Simulation summary

When an O atom (bonded to 1 Al at 1.81 Å and 4 Hf at 2.06 to 2.71 Å; 2.3 Å from the defect's centre; 0.5 Å into the amorphous HfO2 from the interface) at an O vacancy (charge -1; spin moment 1 μB; 1.7 Å into the amorphous HfO2 from the interface) in a stack of a-HfO₂/a-Al₂O₃ stack is calculated with HSE06 hybrid DFT (remark: one small model of the interface; includes a wider rearrangement of the stack), the intrinsic-atomic-orbital (IAO) charge of O (ground state) is -0.82 e.

When the O-loss channel forming SiCl(OH)⁻ in DEA to gaseous SiOCl(OH) is calculated with B2GP-PLYP-D3(BJ)//ωB97X-D3(BJ) (remark: not checked against measurements), the thermochemical threshold energy at 0 K is 5.14 eV.